| crystal | symmetry | system | method | result |
|---|---|---|---|---|
| HgZn2Te2Se | Cmc2_1 | - | an optimally tuned hybrid with spin-orbit coupling | calculated energy gap 1.5 eV |
| InSiS3 | P-31m | - | r2SCAN | calculated density 3.46 g cm⁻³; decomposition energy (negative if stable) 12 meV atom⁻¹; cohesive energy (E_coh) 3.90 eV/atom |
| Ba3In2O6 | I4/mmm | - | r2SCAN | calculated density 6.40 g cm⁻³; decomposition energy (negative if stable) -16 meV atom⁻¹; cohesive energy (E_coh) 4.94 eV/atom |
| Mn2Co3Si | P-3m1 | - | r2SCAN | shear modulus G 129 GPa; tensile modulus 326 GPa |
| CoRu3Sn | Cm | - | r2SCAN | bulk elastic modulus 204 GPa |
| Sr2Rh2Sb | C2/c | - | r2SCAN | net spin moment 0.0 μ_B/atom |
| LaYBi | P4/nmm | - | r2SCAN | shear modulus G 28 GPa; tensile modulus 71 GPa |
| CuZn2GaTe4 | I-4 | no spin | r2SCAN | calculated min. direct gap 0.94 eV |
| Ti6ON | P-31c | - | r2SCAN | formation energy per atom -1.3 eV/atom |
| NiRh3Zn4 | P4/mmm | (110)-oriented surface | RPBE | DFT-RPBE adsorption energy E_ad of molecularly adsorbed H2O -0.09 eV |
| CePtBi | F-43m | (210) surface | r2SCAN | E_surf 1.0 J/m² |
| Ag2CdSiSe2S2 | C2 | - | r²SCAN+rVV10 | bulk elastic modulus 56 GPa |
| NdMn4Al8 | I4/mmm | - | r2SCAN | formation energy per atom -0.4 eV/atom |
| Ce2AuO2 | I4/mmm | - | r2SCAN | average volume per atom 20 A^3/atom |
| SrZnAsF | P4/nmm | - | HSE06 | net spin moment 0.0 μ_B/atom |
| Pd6SnSb | P4/mmm | - | r2SCAN | calculated density 11.32 g cm⁻³; decomposition energy (negative if stable) 31 meV atom⁻¹; cohesive energy (E_coh) 4.23 eV/atom; electronic DOS g(E_F) 0.45 per eV per atom |